Simulation summary

The reaction SiHCl(g) + H* → SiH2Cl* (insertion in a surface bond) at a surface Si atom at a step's edge on hydrogen-terminated Si(001)-2×1 surface with SB steps in the non-rebonded configuration (4.73 nm² cell) was studied in r2SCAN+rVV10, where its zero-point vibrational energy (ZPVE) correction to the barrier height, measured from the adsorbed state equals -0.02 eV, its ZPE contribution to the saddle-point energy relative to the separated reactants equals 0.04 eV, its zero-point correction to E_ads before reaction equals 0.06 eV and its zero-point vibrational energy (ZPVE) correction to the reaction energy of the product relative to the separated reactants equals 0.12 eV.